HSE06 on r2SCAN geometries predicts that a Zn atom (bonded to 4 O at 1.93 to 2.16 Å) in InGaZnO4 quenched into the amorphous state at 270 K ps⁻¹ (melt-quench model no. 1, without defects) (remark: such values missed their lab check; a learned potential made the glass; the sign means little, as η is near 1) has a quadrupole coupling C_Q of ⁶⁷Zn of -32.4 MHz.